Simulation summary

With r2SCAN+rVV10, we obtain for an isolated sheet of MnGeS$_{4}$ (space group C2/m, monoclinic) (layer count 1) a work function Φ of 6.5 eV.
With hybrid DFT (HSE06), we obtain for a Si substitutional on N (SiN) (site 2 of 2) in B$_{5}$N$_{4}$P (space group Imm2, orthorhombic) (1 of 20 replaced) a calculated maximum gap around the Fermi energy of 1.143 eV and a calculated HOMO-LUMO gap of 0.000 eV.
Calculations on a neutral Hf vacancy (site 7 of 7) in Hf7TaC6N2 (space group Cm) (48-atom cell, from the pure elements) with PET-MAD-S 1.6 (machine-learned potential) yield a formation energy of 7.1 eV.
Calculations on MgLa$_{2}$Zn (space group P4/mmm, tetragonal) with DFT-PBEsol yield a mean atomic volume of 27 Å3/atom.